DFT results

## MoPd₈ [I4/mmm, tetragonal]
PBEsol results
remark: without LO-TO splitting
highest-frequency Γ mode without LO–TO splitting: 220 cm^-1

## CdMgSe₄Zn₂ [P4̄2m, tetragonal]
r2SCAN results
mean atomic volume: 25.1 Å^3/atom

## Fe2Zn3 [P-3m1]
r2SCAN results
net magnetization: 0.98 Bohr magnetons per atom

## AsSe₃Tl₃ [R3m, rhombohedral], at 1.5 GPa
r2SCAN results
remark: without LO-TO splitting
highest-frequency Γ mode without LO–TO splitting: 246 cm^-1